Computed values

When triclinic CH3N3O2Se (P-1, no. 2) ((010)-plane biaxial strain: +1.6%, cell clamped out of plane) is calculated with r2SCAN+D3(BJ) (remark: doubtful), the electron effective mass is 3.35 m_e.
When C20H18 (C2) (+3.6% biaxial strain in the (001) plane) is calculated with r2SCAN+rVV10 (remark: doubtful), the electron effective mass is 3.94 m_e.
We ran MS2 on CdSiF6 (R-3) and found that its electron effective mass is 0.59 m_e.
We ran HSE06 on alpha-boron (R-3m, no. 166) (uniaxial strain ∥ [11-20]: +1.6%) (remark: doubtful) and found that its electron effective mass is 0.65 m_e. Experimentally, unstrained B (β-rhombohedral, R-3m) has an electron mass of 4.5 m_e.
When monoclinic In4AlP2Sb3 (C2, no. 5) ([001]–[010] shear strain: +3.6%) is calculated with r²SCAN, the electron effective mass is 0.05 m_e.
We ran r²SCAN on Tl2PdF3Br (Amm2) (+2.25% shear strain between [001] and [100]) and found that its electron effective mass is 0.94 m_e.
When monoclinic FeSbSe (P2_1/c, no. 14) is calculated with PBEsol, the electron effective mass is 0.76 m_e.
When trigonal MgZnO2 (P3m1, no. 156) (uniaxial strain ∥ [11-20]: -1.5%) is calculated with r²SCAN, the electron effective mass is 0.28 m_e.
When tetragonal NaIF (I4/mmm, no. 139) is calculated with r²SCAN, the electron effective mass is 0.60 m_e.
When monoclinic LiH3NI (P2_1, no. 4) is calculated with LDA, the electron effective mass is 0.37 m_e.
We ran PBEsol on C10H34N4Rb2O22P4 (P-1) (remark: doubtful) and found that its electron effective mass is 7.64 m_e.
We ran MS0 on NaLiHgTe2 (I-4m2) and found that its electron effective mass is 0.07 m_e.
When triclinic Sr10N4SeS3 (P1, no. 1) ((010) biaxial strain, ε = -3%) is calculated with HSE03, the electron effective mass is 0.31 m_e.
When rhombohedral GaAl4PAs4 (R3m, no. 160) (lattice parameters set to InAl4PAs4 values) is calculated with HLE17, the electron effective mass is 0.11 m_e.
We ran r²SCAN on rhombohedral KCuF6 (R-3, no. 148) (remark: doubtful) and found that its electron effective mass is 6.03 m_e.
We ran r²SCAN on BaNa2GeSSe3 (Cm) (+2% biaxial strain in the (001) plane, other dimensions held) and found that its electron effective mass is 0.51 m_e.
When orthorhombic carbon ditelluride (Pbcn, no. 60) ((001)-plane biaxial strain: +1.6%, cell clamped out of plane) is calculated with rVV10 (remark: doubtful), the electron effective mass is 0.66 m_e.
We ran AM05 on tetragonal LaScAl2O6 (P4/mmm, no. 123) ([100]–[001] shear strain: +2.25%) (remark: doubtful: the result may have an error that comes from the set-up or the analysis) and found that its electron effective mass is 0.73 m_e.
When a 2D form of Hg6TeS3Se2 (biaxially strained in plane by +2.4%) is calculated with LDA, the electron effective mass is 0.22 m_e.
We ran PBEsol on tetragonal AgAlZrTe4 (I-4, no. 82) and found that its electron effective mass is 0.53 m_e.
When monoclinic C4Se6 (P2_1/c, no. 14) is calculated with PBEsol, the electron effective mass is 1.20 m_e.
We ran SCAN on YLuLa2O6 (P-3m1) and found that its electron effective mass is 0.51 m_e.
When BeCdSe2 (I-42d) is calculated with r²SCAN, the electron effective mass is 0.18 m_e.
We ran LDA on triclinic GaSeTe (P1, no. 1) and found that its electron effective mass is 0.14 m_e.